[DFT-r2SCAN] Bi4K3Te8 (space group P-3m1): volumetric mass density = 5.94 g/cm³, energy above the lowest-energy combination of other phases = 48 meV atom⁻¹, cohesive energy E_c = 2.57 eV atom⁻¹, density of states at the Fermi level = 0.48 per eV per atom